DFT results

At the r2SCAN+D3(BJ) level, ZrSe3 [P21/m] (+1.6% uniaxial strain along [001], other dimensions held) shows a computed band gap Eg of 0.66 eV. In the lab, unstrained ZrSe3 (ZrSe3 type, P21/m) shows an optical gap of 1.2 eV (optical absorption).
At the r2SCAN level, Ag3InSe2 [R32, #155] shows an atomic volume of 22.3 Å3/atom.
At the r2SCAN level, Zn2AgS4 [Fd-3m, #227] shows an atomic volume of 19.2 Å3/atom.
At the HSE06 level, AlVNb2O8 [Cm, #8] (collinear AFM, moments changing sign from one (001) plane to the next) shows a total magnetic moment per atom of 0.00 μ_B/atom.